0.25 ML O(fcc)/Ir(111)-(2×2), surface Ir atom (bonded to 9 Ir, and to O of the adsorbate; 1.2 Å below the adsorbate-free surface's top heavy atom; one of 2 alike) beside intact adsorbed CF3COOH, areal coverage of 0.98 per square nanometer by r²SCAN on r²SCAN+rVV10 geometries (remark: at best metastable, as a reacted form is lower; a bond of the surface opens) -> ground-state q_Bader(Ir) 0.24 e, Bader charge of Ir with the core hole (hole charge included) 0.06 e, highest minus lowest initial-state Ir 4f7/2 core-level shift (CLS) among like atoms 0.12 eV